## hydroxylated bixbyite-phase In2O3(111) with 3.4 × 10¹⁴ bridging OH per cm², band of the bend of OH bonded to Hf and In (the higher in wavenumber of 2 such; one mode per cell) at the reacting site after the step O-H* + HfCl4 → O-HfCl3* + HCl, lateral cell size 1.8 nm²
r²SCAN+rVV10 results
remark: such values missed their lab check in r2SCAN+rVV10; the product may have lower forms
ω_harm: 834 cm-1
harmonic band position after H → D exchange: 617 cm-1